DFT results

## bare TiN(100) against amorphous SiO2 terminated by 4.1 OH per nm², initial uptake of (1-ethyl-1,4-cyclohexadiene)(ethylbenzene)ruthenium after the inhibitor trimethoxy(propyl)silane (100 Pa; a layer with a one-molecule gap in each cell wherever it stays), p_precursor = 10 Pa
transition-state theory on optB88-vdW//r2SCAN+rVV10 (no better than guessing on published processes) results
remark: r2SCAN+rVV10 missed its lab check on sticking probabilities; first steps on ideal surfaces, not a film's selectivity; one patch of a glass that a learned potential made; the limits are for a further step that takes 1 s or no time; the reference surface relaxed to a lower form; the slab has a lower form; this approach missed its lab check on selectivity; uptake on SiO2 is rough; uptake on TiN(100) may be too low
lower bound of log10 of the TiN(100)-to-SiO2 uptake-rate ratio at 250 °C: 10.4
lower bound of log10 of the TiN(100)-to-SiO2 uptake-rate ratio at 350 °C: 8.9
upper-bound log10 uptake-rate ratio TiN(100)/SiO2 at 250 °C: 12.1
upper-bound log10 uptake-rate ratio TiN(100)/SiO2 at 350 °C: 12.6